First-principles data

RhZn₂ [I4/mmm, tetragonal] by r²SCAN => signed distance to the hull of all other phases (positive above) 55 meV per atom, DOS at E_F 0.24 per eV per atom
SnWO₄ [I4₁/a, tetragonal] by HSE => total magnetic moment per atom 0.0 Bohr magnetons per atom
BiAuSeBr₂ [Cmcm, orthorhombic] by r²SCAN+D4 => ΔE_f -0.4 eV per atom
delafossite CuInO2 [R-3m] by vdW-DF-cx => ΔE_f -1.2 eV per atom